Computed values

We ran DFT (r2SCAN) on Sc3BiTe2 (R-3m, No. 166) and found that its electrical resistivity at 300 K is 34.7 uOhm cm.
When Zr4SiC3 (P63/mmc) is calculated with DFT (PBEsol), the electrical resistivity at 300 K is 24.8 uOhm cm.
When Sm2Pd2In (P4/mbm) is calculated with DFT (r2SCAN), the electrical resistivity at 300 K is 39.5 uOhm cm.
When MgNd2Sb4 (P-4m2, No. 115) is calculated with DFT (r2SCAN), the electrical resistivity at 300 K is 40.3 uOhm cm.
When MoW (P4/nmm, No. 129) is calculated with DFT (r2SCAN), the electrical resistivity at 300 K is 6.1 uOhm cm.
When AgMgY (P-62m, No. 189) is calculated with DFT (r2SCAN), the electrical resistivity at 300 K is 34.2 uOhm cm.